Computed values

Crystal; Space group; Case; Method; Remark; Result
PoGa2Se4(101) slab; I4/m; 9.7 Å slab; DFT-PBEsol; -; E_vac − E_CBM 4.14 eV
TiCu5; F-43m; neutral titanium vacancy, 24-atom cell, Cu-rich growth conditions; DFT (r2SCAN); -; formation energy 2.20 eV
SrMgGe(100) slab; Pnma; 3.9 Å slab; DFT (r2SCAN); -; surface formation energy 0.96 J/m2
GeS2; I-42d; vanadium dopant on a germanium site, substituted fraction x = 1/16; DFT-PBEsol; -; "net magnetic moment of the simulation cell (spin only) 1 μ_B; maximum atom-resolved spin moment 0.765 μ_B"
Bi5Se8(001) slab; F-43m; 11.9 Å slab; HISS; -; calculated energy band gap 0.00 eV
L12 AgCu3(111) slab; Pm-3m; 8.6 Å slab; hybrid DFT (HSE06); doubtful: it includes the strain energy of another functional's geometry; surface formation energy 1.05 J/m2
Nb3Hf3GeSi2; P-62m; -; DFT-PBEsol; -; V/N 17.5 Å³/atom
TaTi3Mo2; P4/mmm; -; MACE-MPA-0 (machine-learned potential); -; V/N 16.8 Å³/atom